Calculated properties

Cu2Ti5O12 in No. 14; r2SCAN+U; formation enthalpy: -2.73 eV per atom